Calculated properties

compound  system  functional  remark  result
clean (100)-oriented TiN surface  C atom (bonded to H and 2 C; one of 3 alike) of intact adsorbed (benzene)(1,3-cyclohexadiene)ruthenium, adsorbate coverage of 0.86 per nm²  r²SCAN ΔSCF on r²SCAN+rVV10 geometries  its lab check passed, but had no case like this; partly dissociated, with a bond stretched by over 18%  core-level C 1s binding energy (from the Fermi level, calibrated to one measured line) 284.30 eV
α-cristobalite SiO2(101) surface with 4.9 single silanol groups per nm²  C atom (in C4H9AlO; bonded to 3 H and C; one of 2 alike) of the adsorbed product of the step O-AlMe(OiPr)* + H → O-Al(OiPr)(CH2)* + H2 (earlier: AlMe2(OiPr) monomer binds at O-H and loses Me as CH4), adsorbate coverage of 0.61 per nm²  r²SCAN ΔSCF on r²SCAN+rVV10 geometries  its lab check passed, but had no case like this; the product may have lower forms  core-level C 1s binding energy (from the vacuum level of the adsorbate-free surface, calibrated to one measured line) 289.89 eV
hydroxylated (0001) surface of α-Al2O3 with a bridging OH density of 15.3 nm⁻²  C atom (in a molecule with no bond to the surface; bonded to 2 C and N) of intact adsorbed aniline, adsorbate coverage of 0.73 per nm²  PBEsol ΔSCF on r²SCAN+rVV10 geometries  -  core-level C 1s binding energy (from the vacuum level of the adsorbate-free surface, calibrated to one measured line) 290.77 eV
uncovered (110) face of molybdenum  C atom (bonded to H, N and C, and to Mo of the surface; one of 2 alike) of intact adsorbed 1,3-dimethylimidazol-2-ylidene, adsorbate coverage of 0.89 per nm²  RPBE ΔSCF on r²SCAN+rVV10 geometries  its lab check passed, but had no case like this  core-level C 1s binding energy (from the Fermi level, calibrated to one measured line) 285.16 eV
Ru(0001)-(2×2) with 0.25 ML of O in hcp sites  C atom (bonded to 3 H and Si; one of 3 alike) of intact adsorbed SiMe3Cl, adsorbate coverage of 0.99 per nm²  RPBE ΔSCF on r²SCAN+rVV10 geometries  its lab check passed, but had no case like this; at best metastable, as a reacted form is lower; the hole is probably overscreened in this small cell  core-level C 1s binding energy (from the Fermi level, calibrated to one measured line) 284.49 eV
Si(100)-p(2×2) (clean, buckled dimers)  C atom (bonded to O and W; C-O 1.14 Å, C-W 2.10 Å; one of 2 alike) of intact adsorbed W(CO)6, adsorbate coverage of 0.85 per nm²  r²SCAN ΔSCF on r²SCAN+rVV10 geometries  its lab check passed, but had no case like this; at best metastable, as a reacted form is lower; less sure, as electrons probably drifted into a level that the hole pulls down  core-level C 1s binding energy (from the vacuum level of the adsorbate-free surface, calibrated to one measured line) 292.43 eV
gaseous tetramethylgermane (GeMe4)  C atom (bonded to 3 H and Ge; one of 4 alike), molecule in vacuo  r²SCAN ΔSCF on r²SCAN+rVV10 geometries  -  core-level C 1s binding energy (from the vacuum level, calibrated to one measured line) 289.75 eV; core-level C 1s binding-energy shift (relative to C bonded to 4 H in gaseous CH4) -1.09 eV; initial-state part of the C 1s shift (relative to C bonded to 4 H in gaseous CH4) -0.01 eV; final-state (screening) part of the C 1s shift (relative to C bonded to 4 H in gaseous CH4) -1.08 eV
bare monoclinic HfO2(-111)  C atom (bonded to 2 H, N and C; one of 3 alike) of intact adsorbed Hf(NEtMe)4, coverage 0.76 per nm²  r²SCAN ΔSCF on r²SCAN+rVV10 geometries  its lab check passed, but had no case like this  core-level C 1s binding energy (from the vacuum level of the adsorbate-free surface, calibrated to one measured line) 290.50 eV